Q: What does PBE0-D3(BJ)//ωB97X-D3(BJ) give for gaseous MoCp2(OMe) (name: bis(cyclopentadienyl)(methoxo)molybdenum) (remark: not checked against measurements)?
A: The vertical ionization potential is 6.00 eV, the adiabatic IP is 5.50 eV, the electron affinity (vertical) is 0.40 eV, the adiabatic electron affinity Eea is 0.77 eV and the E(neutral) − E(anion) at the anion's equilibrium geometry is 0.97 eV.

Q: What does r2SCAN-D4//ωB97X-D3(BJ) give for gaseous Cd(OH)2 (name: dihydroxocadmium) (remark: not checked against measurements)?
A: The vertical ionization potential is 10.03 eV, the adiabatic IP is 9.95 eV, the electron affinity (vertical) is 0.25 eV, the adiabatic electron affinity Eea is 0.76 eV and the E(neutral) − E(anion) at the anion's equilibrium geometry is 1.59 eV.

Q: What does PBE0-D3(BJ)//ωB97X-D3(BJ) give for gaseous BMe2(OAc) (name: (acetato)dimethylborane) (remark: not checked against measurements)?
A: The vertical ionization potential is 10.43 eV and the adiabatic IP is 9.25 eV.

Task: estimate the PBE0-D3(BJ)//ωB97X-D3(BJ) result for gaseous Ru(O2CH) (name: (formato)ruthenium) (remark: not checked against measurements).
Answer: vertical ionization potential 8.16 eV, adiabatic IP 7.78 eV and adiabatic electron affinity Eea 1.08 eV

Task: estimate the ωB97M-V//ωB97X-D3(BJ) result for gaseous SiMe3Cl (name: chlorotrimethylsilane) (remark: not checked against measurements).
Answer: vertical ionization potential 10.55 eV and adiabatic IP 9.77 eV

Task: estimate the B2GP-PLYP-D3(BJ)//ωB97X-D3(BJ) result for gaseous InBr2 (name: indium dibromide) (remark: not checked against measurements).
Answer: vertical ionization potential 8.68 eV, adiabatic IP 7.81 eV, electron affinity (vertical) 2.72 eV, adiabatic electron affinity Eea 3.32 eV and E(neutral) − E(anion) at the anion's equilibrium geometry 3.68 eV

Q: What does CCSD(T)//ωB97X-D3(BJ) give for gaseous IrOBr2 (name: dibromooxoiridium) (remark: not checked against measurements)?
A: The vertical ionization potential is 9.24 eV, the adiabatic IP is 9.20 eV, the electron affinity (vertical) is 2.46 eV, the adiabatic electron affinity Eea is 2.84 eV and the E(neutral) − E(anion) at the anion's equilibrium geometry is 3.23 eV.

Task: estimate the CCSD(T)//ωB97X-D3(BJ) result for gaseous AsH2(SH) (name: (sulfanyl)arsine) (remark: not checked against measurements).
Answer: vertical ionization potential 9.74 eV, adiabatic IP 9.16 eV, adiabatic electron affinity Eea 0.29 eV and E(neutral) − E(anion) at the anion's equilibrium geometry 1.32 eV

Task: estimate the PBE0-D3(BJ)//ωB97X-D3(BJ) result for gaseous GaMe2(iPr) (name: isopropyldimethylgallium).
Answer: vertical ionization potential 8.50 eV

Task: estimate the B2GP-PLYP-D3(BJ)//ωB97X-D3(BJ) result for gaseous SnCl4(NCMe) (name: (acetonitrile)tetrachlorotin) (remark: not checked against measurements).
Answer: vertical ionization potential 10.95 eV, adiabatic IP 9.75 eV, electron affinity (vertical) 0.83 eV, AEA to a weakly bound anionic complex of fragments 2.60 eV and negative-ion vertical detachment energy (ion made up of loosely held fragments) 4.12 eV

Task: estimate the ωB97M-V//ωB97X-D3(BJ) result for gaseous Hf(OtBu)4 (name: tetrakis(tert-butoxo)hafnium) (remark: not checked against measurements).
Answer: vertical ionization potential 9.24 eV and adiabatic IP 8.55 eV

Q: What does B2GP-PLYP-D3(BJ)//ωB97X-D3(BJ) give for gaseous ZnH(vinyl) (name: hydrido(vinyl)zinc) (remark: not checked against measurements)?
A: The vertical ionization potential is 10.05 eV and the adiabatic IP is 9.21 eV.